First-principles data

Compound & Space group & Method & Remark & Result & observed \\
\hline
In4BNP4 & #8 & HSE06 & - & density 5.009 g/cm³; mean distance to the nearest neighbour 2.182 Å; lattice constant a 12.36 Å; lattice constant b 3.865 Å; lattice constant c 9.538 Å; β of the conventional cell 117.8 ° & - \\
SnCd3Te4 & #121 & r2SCAN & - & density 5.289 g/cm³; mean distance to the nearest neighbour 2.879 Å; lattice constant a 6.728 Å; lattice constant c 13.40 Å; mean distance from the Te site to its 4 nearest neighbours 2.913 Å & - \\
GaHf3 & #223 & r2SCAN & - & density 12.59 g/cm³; mean distance to the nearest neighbour 2.793 Å; lattice constant a 5.425 Å; mean distance from the Hf site to its 14 nearest neighbours 3.152 Å & - \\
SnCu2BeSe2S2 & #5 & HSE06 & - & density 4.924 g/cm³; mean distance to the nearest neighbour 2.246 Å; lattice constant a 7.742 Å; lattice constant b 10.72 Å; lattice constant c 5.448 Å; β of the conventional cell 134.7 ° & - \\
Sr2VWO6 & Fm-3m & PBEsol & not the ground state & density 7.114 g/cm³; mean distance to the nearest neighbour 2.104 Å; lattice constant a 7.789 Å; mean distance from the V site to its 6 nearest neighbours 1.940 Å & - \\
ZnCd4S4Te & I-4 & r2SCAN & - & density 4.982 g/cm³; mean distance to the nearest neighbour 2.477 Å; lattice constant a 9.330 Å; lattice constant c 5.903 Å; mean distance from the Cd site to its 4 nearest neighbours 2.616 Å & - \\
Ti4MoC5 & #87 & r2SCAN & - & density 5.708 g/cm³; mean distance to the nearest neighbour 2.142 Å; lattice constant a 6.843 Å; lattice constant c 4.317 Å; mean distance from the Mo site to its 6 nearest neighbours 2.170 Å & - \\
AlZn2CuS4 & #82 & HSE06 & - & density 3.759 g/cm³; mean distance to the nearest neighbour 2.295 Å; lattice constant a 5.362 Å; lattice constant c 10.74 Å; mean distance from the Zn site to its 4 nearest neighbours 2.350 Å & - \\
Ga4InN3Sb2 & #160 & r2SCAN & - & density 6.401 g/cm³; mean distance to the nearest neighbour 2.254 Å; lattice constant a 3.281 Å; lattice constant c 56.71 Å; mean distance from the N site to its 4 nearest neighbours 2.026 Å & - \\
GeO2 & #14 & HSE06 & - & density 3.632 g/cm³; mean distance to the nearest neighbour 1.737 Å; lattice constant a 8.901 Å; lattice constant b 5.116 Å; β of the conventional cell 125.6 °; mean distance from the Ge site to its 4 nearest neighbours 1.740 Å & GeO2 (rutile structure, P42/mnm): density 6.279 g/cm³ (298 K) \\
Cu3Sc2Mg2 & #166 & r2SCAN & - & density 4.410 g/cm³; mean distance to the nearest neighbour 2.619 Å; lattice constant a 4.582 Å; lattice constant c 20.45 Å; mean distance from the Cu site to its first shell of neighbours 2.863 Å & - \\
PbTi2Zr2P & #107 & r2SCAN & - & density 7.523 g/cm³; mean distance to the nearest neighbour 2.720 Å; lattice constant a 3.851 Å; lattice constant c 15.37 Å; mean distance from the P site to its 9 nearest neighbours 2.722 Å & - \\
Sc2Ge & #164 & r²SCAN+D3(BJ) & - & density 3.607 g/cm³; mean distance to the nearest neighbour 2.656 Å; lattice constant a 3.798 Å; lattice constant c 5.988 Å; mean distance from the Ge site to its 6 nearest neighbours 2.656 Å & - \\
KIBr2 & #166 & r2SCAN & - & density 3.671 g/cm³; mean distance to the nearest neighbour 2.952 Å; lattice constant a 6.269 Å; mean distance from the K site to its 8 nearest neighbours 3.691 Å & - \\
Fr2BaCl4 & I4/mmm & HSE06 & - & density 3.758 g/cm³; mean distance to the nearest neighbour 3.116 Å; lattice constant a 5.979 Å; lattice constant c 17.93 Å; mean distance from the Ba site to its 6 nearest neighbours 2.996 Å & - \\
Cd3MgBa2Sb4 & #21 & r2SCAN & - & density 5.992 g/cm³; mean distance to the nearest neighbour 3.078 Å; lattice constant a 6.442 Å; lattice constant b 15.01 Å; lattice constant c 6.441 Å; mean distance from Mg to its 8 nearest neighbours 3.062 Å & - \\